r2SCAN run on H_i defect in amorphous Ga-Zn oxide, cation ratio Ga:Zn = 1:5, 150-atom supercell, sample 6, EF at the CBM, referenced to ½H2 (remark: a learned potential made the glass; not checked against measurements; corrected for the glass's own relaxation) finished: min. E_f over sites (charge state +1) = -1.14 eV
r²SCAN+rVV10//rev-vdW-DF2 run on reaction Ru(acac)2(CO)2* → Ru(acac)(CO)2* + acac* on Ru/Si-terminated CsCl-type RuSi(110), acac: acetylacetonate (remark: this method puts whole depositions too far uphill) finished: reaction energy for separately adsorbed reactants and products = -1.69 eV
r²SCAN + Landauer transport run on (3 1 0)-plane anti-phase boundary produced by a 1/2[1 -1 1] translation in RhAl (structure type CsCl) (remark: this method missed its lab check on pure metals' clean boundaries) finished: ASR (area-specific resistance) = 1.50 fΩ m², average electron reflection coefficient = 40.4 %, area-normalised Landauer conductance, G/A = 0.2694 ×10¹⁵ S/m²
rev-vdW-DF2 run on NiCp adsorbed on Al/Ni-terminated NiAl(110) precovered with 2.1 I per nm², 0.94 nm² cell finished: net Bader charge of the adsorbate = -0.61 e, adsorbate-induced work function change = -0.19 eV, upper end of the adsorbate's harmonic vibrational spectrum = 3152 1/cm
ωB97M-V/C-PCM//B3LYP-D4 run on cleavage of the Si-O bond in SiH(SiH3)2-OH (Si cluster model) by aqueous H3PO4, microsolvated by 3 additional H2O, c(etchant) = 1 mol/L, direct path without an adduct (remark: this method missed its lab check) finished: activation free energy at 25 °C (largest rise from the reactants or any earlier minimum) = 61.9 kJ mol⁻¹, log10 of the per-bond transition state theory rate in s⁻¹ at 25 °C in 1 M etchant = 2.0
r²SCAN+rVV10 run on SiCl4 adsorbed on the bare (0001) facet of Ti, coverage 0.84 per nm², reacted: split into Si (on Ti) and 4 × Cl (on Ti), 4 Si-Cl bonds opened (remark: this method missed its lab check; the slab's magnetism is unchecked; the slab's magnetism is probably much exaggerated; other products may be lower) finished: adsorption energy of the reacted state relative to the gas-phase molecule (negative if exothermic) = -8.99 eV
a collision-limit estimate on ωB97M(2)//PBE0-D3(BJ) run on gas-phase reaction BiF → Bi + F (remark: not checked against measurements; spin-orbit coupling is treated only roughly) finished: log10 k∞ (s⁻¹), upper bound, 200 °C = -26.1, log10 k∞ (s⁻¹), upper bound, 300 °C = -18.9, log10 k∞ (s⁻¹), upper bound, 400 °C = -13.8
HSE06 + Boltzmann transport with a constant relaxation time run on CaAl2Si2 (P-3m1), r2SCAN-optimized geometry (remark: the same calculation in r2SCAN missed its lab check on Hall coefficients for a constant mean free path; its Fermi surface is small, so slight doping could change this greatly; a component's sign depends on the scattering that is assumed; may not be converged; so anisotropic that a polycrystal's value can lie far from the mean) finished: ordinary Hall effect (OHE) coefficient in a weak a-axis magnetic field at 295 K (negative for electrons) = 38.6 ×10⁻¹⁰ m³/C, ordinary weak-field Hall coefficient at 295 K with the field along the c axis (negative for electron-like carriers) = 41.7 ×10⁻¹⁰ m³/C, ordinary Hall coefficient R0 in the weak-field limit at 295 K, averaged over directions (negative for electron-like carriers) = 39.6 ×10⁻¹⁰ m³/C
ωB97M-V without VV10//ωB97X-D3(BJ) run on gaseous ZnMe(OAc), name: (acetato)(methyl)zinc finished: dipole moment μ = 0.77 D
r2SCAN run on a-InGaZnO4 (cooling rate 3 K/ps), O atom (of those within 4 Å) whose 1s level changes most at an O vacancy (charge +2) (remark: such values missed their lab check; a learned potential made the glass; some sites aren't minima in HSE06; some sites include a lasting rearrangement of the glass) finished: size of the quadrupole coupling C_Q of ¹⁷O (mean over the 3 sites where it's bonded to 1 In, 2 Ga and 1 Zn) = 3.81 MHz, size of the quadrupole coupling C_Q of ¹⁷O (mean over the 3 sites where it's bonded to 1 In, 1 Ga and 1 Zn) = 4.30 MHz, size of the quadrupole coupling C_Q of ¹⁷O (mean over the 3 sites where it's bonded to 1 In, 1 Ga and 2 Zn) = 2.59 MHz
a mean-field microkinetic model on optB88-vdW//rev-vdW-DF2 (worse than guessing on published processes) run on thermal-mode ALD Rh on Rh(111) (precursor: Rh(CH2CHCH2)3, co-reactant: O2), doses: 10 Pa for 2 s then 100 Pa for 10 s, with 5 s purges (remark: this model missed its lab check; depends on steps whose barriers are unknown; the model has no sink for the precursor's carbon, so any that stays limits growth; self-limited growth) finished: net Rh GPC at 200 °C = 1.5 atoms/nm², net Rh GPC at 300 °C = 1.8 atoms/nm², net Rh GPC at 400 °C = 1.9 atoms/nm²
r²SCAN + Boltzmann transport with a constant mean free path run on ScAlGe (Cmcm), r²SCAN meta-GGA geometry, axes labelled b, c, a from longest to shortest (remark: this method missed its lab check; a component's sign depends on the scattering that is assumed) finished: ordinary Hall effect (OHE) coefficient in a weak a-axis magnetic field at 295 K (negative for electrons) = 2.25 ×10⁻¹⁰ m³/C, normal Hall coefficient at 295 K (low field along b, negative for n-type conduction) = -0.238 ×10⁻¹⁰ m³/C, ordinary weak-field Hall coefficient at 295 K with the field along the c axis (negative for electron-like carriers) = 8.76 ×10⁻¹⁰ m³/C, ordinary Hall coefficient R0 in the weak-field limit at 295 K, averaged over directions (negative for electron-like carriers) = 3.59 ×10⁻¹⁰ m³/C
HSE06 run on F adsorbed on free-standing monolayer 1T-SnSe2 (remark: the same atoms are lower as another defect; such sites, shapes and spins missed their lab check) finished: spin magnetic moment per supercell, charge state -1 = 0.0 μ_B, dNN(F–Sn), q = -1 = 1.94 angstrom, height of the F atom above the outermost atomic plane (q = -1) = 2.40 angstrom, Bader partial charge on the F atom, cell charge -1 = -0.75 e
r2SCAN run on amorphous GaZnO_x (Ga/Zn = 5/1), O atom (bonded to 3 Ga and 1 Zn at 1.85 to 2.10 Å), pristine, quenched model 2 (remark: such values missed their lab check; a learned potential made the glass) finished: ¹⁷O C_Q = 3.66 MHz, asymmetry ηQ of the quadrupole coupling tensor = 0.39
ωB97M-V/SMD//B3LYP-D4 run on the aqueous cleavage of the Si-O bond of Si(OH)3-OSiH3 (a cluster model of SiO2) by HF with H3O⁺, 3 further explicit waters, etchant at 1 mol/L, its parts already together, an alternative to the lowest path found, associative path (remark: this method missed its lab check) finished: activation free energy at 25 °C (largest rise from the reactants or any earlier minimum) = 63.7 kJ mol⁻¹
ωB97M-V//ωB97X-D3(BJ) run on gas-phase dissociative electron attachment e⁻ + WOCl4(NCMe) → WCl4(NCMe)⁻ + O, NCMe: acetonitrile (remark: not checked against measurements) finished: thermodynamic threshold (T = 0 K) = 3.61 eV
PBEsol (partly with r²SCAN force constants) + T-matrix and Boltzmann transport run on zinc-blende aluminum phosphide (F-43m), C incorporated on the Al sublattice, q = +1, n_def = 1 × 10²⁰ cm⁻³, no scattering by free carriers (remark: the same calculation in r2SCAN missed its lab check on dopants that give free carriers; the defect's scattering is probably a little low) finished: κ_lat at 300 K with the defect modeled as a pure force-constant perturbation = 56.0 W/(m·K)
harmonic transition-state theory on rev-vdW-DF2 run on CH3CH2CH2CH3* dissociation to CH3CH2CH2CH2* + H* at the (111) surface of iridium (remark: this method missed its lab check on barriers) finished: log10 of the forward rate constant in s⁻¹ at 200 °C = 7.0, log10 of the forward rate constant in s⁻¹ at 300 °C = 7.9, log10 of the forward rate constant in s⁻¹ at 400 °C = 8.5, lg(k_rev/s⁻¹) at 300 °C, site-normalised, unit coverages = 6.8, base-10 logarithm of the reactive sticking coefficient at 300 °C = -3.3
TASK on r²SCAN geometries run on Si (Fd-3m) with As on 3.12% of the Si sites (1.5×10²¹ cm⁻³), periodic array of neutral dopants, at the undoped r2SCAN lattice, no spin-orbit coupling (remark: not checked against measurements) finished: height of the Fermi level above the conduction band bottom for rigid-band doping of the pure crystal to the same free-electron density = 0.361 eV, rigid-band density of states at the Fermi level of the undoped host at the same electron concentration = 7.6e+21 per eV per cm³
ωB97M-V//ωB97X-D3(BJ) run on gaseous RhH(PF3), name: hydrido(trifluorophosphine)rhodium finished: ΔE for cation relaxation from the neutral equilibrium structure = -0.34 eV, anion relaxation energy (E_relaxed − E_neutral geometry) = -0.80 eV
PBEsol (partly with r²SCAN force constants) + T-matrix and Boltzmann transport run on β-Ga2O3 (C2/m), Se on O's site, threefold (two octahedral Ga neighbors) O site, neutral, 1e20 defects/cm³, axes b < c < a (remark: the same calculation in r2SCAN missed its lab check) finished: lattice thermal conductivity along the a axis at 300 K = 11.5 W/(m·K), b-axis lattice thermal conductivity κ_lat at 300 K = 18.0 W/(m·K), phonon thermal conductivity normal to the (001) plane at 300 K = 15.0 W/(m·K)
scalar-relativistic ωB97M-V run on pair of neutral Hg and Bi atoms in vacuum, lowest state identified, atoms colliding head-on, vs. initial relative kinetic energy (remark: not checked against measurements; lacks spin-orbit coupling, which matters here) finished: internuclear separation at closest approach for E = 1 eV = 2.433 angstrom, internuclear separation at closest approach for E = 3 eV = 2.167 angstrom, internuclear separation at closest approach for E = 10 eV = 1.887 angstrom, internuclear separation at closest approach for E = 30 eV = 1.625 angstrom, internuclear separation at closest approach for E = 100 eV = 1.339 angstrom
rev-vdW-DF2//r²SCAN+rVV10 run on AlN(10-10), with one NH2 on each top Al and one H on each top N, after replacing 6.5 NH2 per nm² by Cl, reaction NH2(surface) + HCl(g) → Cl(surface) + NH3(g), in-plane supercell area: 0.93 nm2 (remark: not checked against measurements) finished: cumulative average reaction energy up to this coverage, starting from zero = -0.76 eV, average reaction energy from 4.3 per nm² to this coverage = -0.41 eV
r²SCAN on r²SCAN+rVV10 geometries run on amorphous-phase As2Se3, reaction As-Se + H2O → As-OH + H-Se of one molecule with one As-Se bond, local geometry of one site selected for a low transition state: As–Se 2.52 Å, As–Se–As 87°, 3 Se nearest neighbours at the attacked As, 2 As at the leaving Se (remark: barely checked against measurements; a learned potential made the glass; probably about 0.2 eV too low, to judge by coupled cluster on molecules) finished: ΔE‡ relative to the molecule's lowest minimum beside the bond = 0.64 eV
r²SCAN+rVV10 run on wz-Al0.75Sc0.25N with Si and compensating vacancies on 12.5% and 4.17% of the cation lattice sites, respectively, zero stress, one Al28Sc12Si6N48 SQS supercell, coherent switching path through the planar layered-hexagonal structure finished: mean anion displacement relative to the cations = 1.048 angstrom, effective charge per anion over the polarization reversal path = -3.02 e
PBEsol run on 4H-silicon carbide, Ga interstitial, in the lowest-energy configuration along its migration path (remark: a rival form or path lies close; not checked against measurements) finished: lowest principal value of the defect elastic dipole, q = +3, Fermi energy at the valence-band maximum (expansion positive) = 8.9 eV, middle eigenvalue of the elastic dipole tensor, charge state +3, EF at the valence band maximum (positive for lattice expansion) = 22.4 eV, P1 in the +3 charge state for EF = Ev (elastic dipole principal values ordered P1 ≥ P2 ≥ P3, positive for dilatation of the crystal) = 22.8 eV
DD-PBE0 run on an O vacancy holding one H in amorphous In-Ga-Zn oxide (In:Ga:Zn = 2:3:1), Fermi level at the conduction band minimum, against ½O2 and ½H2 (remark: a learned potential made the glass; not checked against measurements; some of its traps are shallow in r2SCAN, and may ionise in a larger cell) finished: SD of E_form over sites (charge state -1) = 0.58 eV
r²SCAN+rVV10 on r²SCAN geometries run on an extra Li atom in hydrogenated amorphous silicon carbonitride (SiCN:H) with 39% H, Fermi level at mid-gap (remark: not checked against measurements; the glass is a bond-switching model) finished: q of the most stable charge state = 1 e
r²SCAN+rVV10 run on threefold-coordinated Ge with two Si and one Ge neighbours and an unpaired dangling bond, near SiO2 on relaxed Si0.5Ge0.5(001), 0.9 Å into the Si0.5Ge0.5 from interface 1, total charge 0, reaction: Ge• + HF → Ge-F + H (remark: one path at one site in one model; the released atom ends up bonded, not free; not checked against measurements) finished: forward energy barrier = 1.20 eV
r²SCAN+rVV10 on r²SCAN geometries run on isolated Cu atom dissolved interstitially in a-C:H (H atomic fraction 36%), net charge +1, mean of the cells (remark: not checked against measurements; the glass is a bond-switching model) finished: Em (10 Å, from lowest-energy site) = 2.17 eV
transition-state theory with Eckart tunneling on ωB97M-V//ωB97X-D3(BJ) run on gas-phase formation of SiF3CH3 and Al(CH3)2F from SiF4 and Al(CH3)3 via ligand exchange (remark: not checked against measurements) finished: log10 of the fraction of collisions leading to reaction at 100 °C (high-pressure limit) = -8.9, log10 of the fraction of collisions leading to reaction at 200 °C (high-pressure limit) = -8.1, log10 of the fraction of collisions leading to reaction at 300 °C (high-pressure limit) = -7.5, log10 of the fraction of collisions leading to reaction at 400 °C (high-pressure limit) = -7.1
harmonic transition-state theory on r²SCAN+rVV10//rev-vdW-DF2 run on ZnF2* dissociation to ZnF* + F* at the (0001) surface of ruthenium (remark: the same calculation in rev-vdW-DF2 missed its lab check on barriers; no saddle was found on the path) finished: log10 of the forward rate constant in s⁻¹ at 200 °C = 10.2, log10 of the forward rate constant in s⁻¹ at 300 °C = 10.9, log10 of the forward rate constant in s⁻¹ at 400 °C = 11.5, lg(k_rev/s⁻¹) at 300 °C, site-normalised, unit coverages = 10.7, base-10 logarithm of the reactive sticking coefficient at 300 °C = 0.0